Formula	Case	Method	Remark	Result
amorphous In-Ga oxide (In:Ga = 2:1)	O atom (neighbours Ga at 1.87 Å (which has 5 O), In at 2.19 Å (5 O), In at 2.19 Å (6 O)), defect-free, quenched sample 3, 1 eV broadening, energy scale calibrated to ZnO's measured peak	r2SCAN with a full core hole	not checked against measurements; a learned potential made the glass	O K-edge XAS peak cross-section (1st of 3 peaks) 1.08 Mb; O K-edge XANES peak height (absolute cross section, 2nd of 3 peaks) 0.82 Mb; σ_peak (O K-edge XAS, peak 3 of 3) 0.79 Mb
amorphous InGaO_x (In/Ga = 1/2)	O atom (neighbours Ga at 1.85 Å (which has 5 O), Ga at 1.85 Å (4 O), Ga at 1.98 Å (5 O)), defect-free, quenched sample 2, 1 eV broadening, energy scale calibrated to ZnO's measured peak	r2SCAN with a full core hole	not checked against measurements; a learned potential made the glass	O K-edge XAS peak cross-section (1st of 3 peaks) 1.23 Mb; O K-edge XANES peak height (absolute cross section, 2nd of 3 peaks) 1.03 Mb; σ_peak (O K-edge XAS, peak 3 of 3) 0.69 Mb
a-InGaZnO4 (cooling rate 270 K/ps)	O atom (neighbours Ga at 1.86 Å (which has 5 O), Ga at 1.86 Å (3 O), Ga at 2.16 Å (5 O); 3.13 Å from the defect) at an O vacancy (charge 0; the missing O was bonded to 1 In and 2 Ga; nearest metals Ga at 1.4 Å, Ga at 1.5 Å, In at 2.3 Å, In at 3.3 Å and In at 3.7 Å), 1 eV broadening, energy scale calibrated to ZnO's measured peak	r2SCAN with half a core hole	not checked against measurements; a learned potential made the glass; includes a lasting rearrangement of the glass	O K-edge XAS peak cross-section (1st of 2 peaks) 0.99 Mb; O K-edge XANES peak height (absolute cross section, 2nd of 2 peaks) 1.16 Mb
amorphous GaZnO_x (Ga/Zn = 1/1)	mean spectrum of 64 random O atoms, defect-free, 1 eV broadening, energy scale calibrated to ZnO's measured peak	r2SCAN with a full core hole	not checked against measurements; a learned potential made the glass	cross-section at the top of the only O K-edge NEXAFS peak 1.06 Mb
amorphous mixed oxide of indium, gallium and zinc in the atomic proportions 2:1:3	O atom (neighbours Zn at 1.94 Å (which has 3 O), Zn at 1.97 Å (3 O), Zn at 2.01 Å (4 O), Zn at 2.06 Å (4 O); 3.24 Å from the defect) at an O vacancy (charge 0; the missing O was bonded to 2 In and 2 Zn; nearest metals In at 1.3 Å, Zn at 2.1 Å, In at 2.4 Å, Zn at 3.1 Å and Zn at 3.1 Å), 1 eV broadening, energy scale calibrated to ZnO's measured peak	LAK with a full core hole on r2SCAN geometries	not checked against measurements; a learned potential made the glass	O K-edge XAS peak cross-section (1st of 4 peaks) 0.84 Mb; O K-edge XANES peak height (absolute cross section, 2nd of 4 peaks) 1.02 Mb; σ_peak (O K-edge XAS, peak 3 of 4) 0.83 Mb; absolute height of the 4th of 4 oxygen K-edge XAS peaks 0.49 Mb
amorphous InZnO_x (In/Zn = 2/1)	O atom (neighbours Zn at 2.08 Å (which has 5 O), In at 2.15 Å (6 O), In at 2.20 Å (5 O), In at 2.40 Å (5 O), In at 2.42 Å (6 O)), defect-free, quenched sample 5, 1 eV broadening, energy scale calibrated to ZnO's measured peak	LAK with a full core hole on r2SCAN geometries	not checked against measurements; a learned potential made the glass	O K-edge XAS peak cross-section (1st of 4 peaks) 0.81 Mb; O K-edge XANES peak height (absolute cross section, 2nd of 4 peaks) 0.90 Mb; σ_peak (O K-edge XAS, peak 3 of 4) 0.77 Mb; absolute height of the 4th of 4 oxygen K-edge XAS peaks 0.30 Mb
amorphous mixed oxide of indium, gallium and zinc in the atomic proportions 1:1:2	O atom (neighbours Ga at 1.84 Å (which has 4 O), Zn at 1.91 Å (4 O), Zn at 1.93 Å (4 O)), defect-free, quenched sample 5, 1 eV broadening, energy scale calibrated to ZnO's measured peak	LAK with a full core hole on r2SCAN geometries	not checked against measurements; a learned potential made the glass	cross-section at the top of the only O K-edge NEXAFS peak 1.00 Mb
amorphous GaZnO_x (Ga/Zn = 5/1)	O atom (neighbours Ga at 1.82 Å (which has 4 O), Ga at 1.84 Å (4 O), Zn at 2.00 Å (4 O)), defect-free, quenched sample 7, 1 eV broadening, energy scale calibrated to ZnO's measured peak	r2SCAN with a full core hole	not checked against measurements; a learned potential made the glass	O K-edge XAS peak cross-section (1st of 2 peaks) 1.27 Mb; O K-edge XANES peak height (absolute cross section, 2nd of 2 peaks) 0.86 Mb